Formula & Symmetry & Method & Density of states effective mass for electrons [m_e] & Effective density of states in the conduction band at 300 K [cm^-3] & Energy of the next conduction band above the lowest one [eV] & Effective mass (holes) [m_e] & mdh* [m_e] & Valence band effective density of states Nv at 300 K [cm^-3] \\
\hline
AgCuIn2S4 & No. 82 & r²SCAN & 0.10 & 8.2e+17 & 2.12 & 1.0 & 1.3 & 3.7e+19 \\